* A-lanthana, copper substitutional on lanthanum (Cu_La), charge -1, spin 1/2, about Cs symmetry, nucleus: La with 7 O at 2.36 to 2.82 Å, 4.03 Å from the atom with the most spin, mean of 2 alike: HSE06 (remark: hardly checked against measurements for such a metal; the isotropic part lacks core polarization) smallest-magnitude principal value of the ¹³⁹La hyperfine tensor 7.48 MHz, middle eigenvalue of the ¹³⁹La hyperfine interaction tensor (ordered by absolute value) 7.56 MHz, principal ¹³⁹La hyperfine coupling of largest magnitude 13.1 MHz
* sapphire (aluminum oxide), lanthanum-zirconium pair (La_Al–Zr_Al), charge 0, spin 1/2, about C3 symmetry, nucleus: La with 9 O at 2.15 to 2.95 Å, part of the defect, 3.04 Å from the atom with the most spin: HSE06 (remark: hardly checked against measurements for such a metal; the isotropic part lacks core polarization) smallest-magnitude principal value of the ¹³⁹La hyperfine tensor -1.20 MHz, middle eigenvalue of the ¹³⁹La hyperfine interaction tensor (ordered by absolute value) -1.20 MHz, principal ¹³⁹La hyperfine coupling of largest magnitude 10.3 MHz